| Formula | Theory | Remark | Result |
|---|---|---|---|
| free-standing monolayer h-BN with a four-atom hole (one N and its three neighbours) whose 6 rim atoms are O-substituted, plus one adsorbed Ni atom | r2SCAN+rVV10 | not checked against measurements | barrier to pass through the sheet from where it lands 0.53 eV |
| isolated Pt atom on substrate-free 1T-HfSe2 single layer with a cross-layer Se vacancy pair on nearest-neighbour top and bottom sites | HSE06+rVV10 on r2SCAN+rVV10 geometries | not checked against measurements; may not be converged; the empty opening is metastable; leaving the opening costs more | barrier to pass through the sheet from where it lands 0.96 eV |
| one Pd adatom on freestanding perfect 1H-MoS2 monolayer with the in-plane lattice expanded by 2% biaxially | rev-vdW-DF2 on r2SCAN+rVV10 geometries | not checked against measurements | barrier to pass through the sheet from where it lands 4.21 eV |
| Cu/1T-TiS2 monolayer with one upper-face S monovacancy (one Cu atom, no substrate) | RPBE on r2SCAN+rVV10 geometries | not checked against measurements; assumes that the spin changes freely | barrier to pass through the sheet from where it lands (from above) 0.97 eV; barrier to pass through the sheet from where it lands (from below) 1.39 eV |
| isolated Ru atom on substrate-free 1T-PtS2 single layer with a cross-layer S vacancy pair on nearest-neighbour top and bottom sites | HSE06+rVV10 on r2SCAN+rVV10 geometries | not checked against measurements; the empty opening is metastable; a trap on the path costs more to leave; assumes that the spin changes freely; leaving the opening costs more | barrier to pass through the sheet from where it lands 1.27 eV |
| one Sb atom on free-standing graphene with a Stone-Wales defect | rev-vdW-DF2 on r2SCAN+rVV10 geometries | not checked against measurements | barrier to pass through the sheet from where it lands 6.45 eV |
| one Ti adatom on freestanding perfect 1H-WSe2 monolayer with the in-plane lattice expanded by 6% biaxially | RPBE on r2SCAN+rVV10 geometries | not checked against measurements; may not be converged; a trap on the path costs more to leave; the highest hop lies on one face, not in the crossing; assumes that the spin changes freely | barrier to pass through the sheet from where it lands 0.44 eV |
| one Pd atom on suspended single-layer 1H-MoTe2 with two vertically aligned Te vacancies, one per face | RPBE on r2SCAN+rVV10 geometries | not checked against measurements; leaving the opening costs more | barrier to pass through the sheet from where it lands 1.31 eV |
| one sodium atom on free-standing monolayer 1H-WSe2 with oxygen in place of one selenium of the upper face | rev-vdW-DF2 on r2SCAN+rVV10 geometries | not checked against measurements | barrier to pass through the sheet from where it lands (from above) 5.68 eV; barrier to pass through the sheet from where it lands (from below) 5.22 eV |
| one V atom on free-standing pristine monolayer GaS | HSE06+rVV10 on r2SCAN+rVV10 geometries | not checked against measurements; a trap on the path costs more to leave; assumes that the spin changes freely | barrier to pass through the sheet from where it lands 0.78 eV |
| one Y atom on suspended single-layer 1H-MoS2 with two adjacent S2 double vacancies, each an empty column | RPBE on r2SCAN+rVV10 geometries | not checked against measurements; leaving the opening costs more | barrier to pass through the sheet from where it lands 3.43 eV |
| one Re atom on free-standing monolayer 1H-MoS2 with a 21.8° tilt boundary of pentagons and heptagons, with Mo-Mo bonds | RPBE on r2SCAN+rVV10 geometries | not checked against measurements; the saddle is unconfirmed; leaving the opening costs more | barrier to pass through the sheet from where it lands 0.76 eV |
| single Ru atom on free-standing 1L 1H-MoS2 with one S vacancy in the upper face at ε = +6% (biaxial tension) | HSE06+rVV10 on r2SCAN+rVV10 geometries | not checked against measurements; assumes that the spin changes freely; leaving the opening costs more | barrier to pass through the sheet from where it lands (from above) 0.33 eV; barrier to pass through the sheet from where it lands (from below) 0.33 eV |
| lone tin adatom on suspended monolayer graphene with a single C vacancy whose 3 bordering atoms are all nitrogen substitutionals | RPBE on r2SCAN+rVV10 geometries | not checked against measurements | barrier to pass through the sheet from where it lands 5.37 eV |
| single Pd atom on unsupported 1H-phase WSe2 monolayer with a pore left by removing one W and its full shell of six Se | r2SCAN+rVV10 | not checked against measurements; the empty opening is metastable; leaving the opening costs more | barrier to pass through the sheet from where it lands 0.00 eV; barrier to pass through the sheet from its deepest site 0.12 eV |
| single Au atom on freestanding monolayer h-BN with a tetravacancy (one B and its three nearest neighbours missing) | RPBE on r2SCAN+rVV10 geometries | not checked against measurements; leaving the opening costs more | barrier to pass through the sheet from where it lands 0.39 eV |
| one Pt atom on a free-standing trigonal-prismatic (1H) MoS2 monolayer missing one S atom from its upper face | rev-vdW-DF2 on r2SCAN+rVV10 geometries | not checked against measurements; assumes that the spin changes freely | barrier to pass through the sheet from where it lands (from above) 5.76 eV; barrier to pass through the sheet from where it lands (from below) 3.13 eV |
| isolated Rh atom on defective free-standing ML InSe (one V_Se, upper face) | HSE06+rVV10 on r2SCAN+rVV10 geometries | not checked against measurements; a trap on the path costs more to leave; from below, a trap on the path costs more to leave | barrier to pass through the sheet from where it lands (from above) 1.16 eV |
| one Ti atom on suspended single-layer 1H-NbS2 with two vertically aligned S vacancies, one per face | r2SCAN+rVV10 on rev-vdW-DF2 geometries | not checked against measurements; a trap on the path costs more to leave; noisy, as this method makes the sheet falsely magnetic | barrier to pass through the sheet from where it lands 1.85 eV |
| one Zr atom on free-standing monolayer graphene with a pore from four removed atoms (one C and its three nearest neighbours) edged by 6 atoms each bearing one H | rev-vdW-DF2 on r2SCAN+rVV10 geometries | not checked against measurements; assumes that the spin changes freely; leaving the opening costs more | barrier to pass through the sheet from where it lands 0.06 eV; barrier to pass through the sheet from its deepest site 0.35 eV |
| one Co atom on free-standing pristine graphene, at 4% biaxial tension | HSE06+rVV10 on r2SCAN+rVV10 geometries | not checked against measurements | barrier to pass through the sheet from where it lands 4.80 eV |
| Ag/1T-HfS2 monolayer with one upper-face S monovacancy (one Ag atom, no substrate) | rev-vdW-DF2 on r2SCAN+rVV10 geometries | not checked against measurements | barrier to pass through the sheet from where it lands (from above) 3.14 eV; barrier to pass through the sheet from where it lands (from below) 1.19 eV |
| single zirconium adatom on suspended monolayer PtSe2 (1T polytype) without defects | r2SCAN+rVV10 | not checked against measurements; a trap on the path costs more to leave; this method shows no barrier at that structure | barrier to pass through the sheet from where it lands -0.01 eV |
| one Mn atom on a free-standing trigonal-prismatic (1H) MoTe2 monolayer missing one Te atom from its upper face | HSE06+rVV10 on r2SCAN+rVV10 geometries | not checked against measurements; the path didn't fully converge; assumes that the spin changes freely; leaving the opening costs more | barrier to pass through the sheet from where it lands (from above) 1.79 eV; barrier to pass through the sheet from where it lands (from below) 1.79 eV |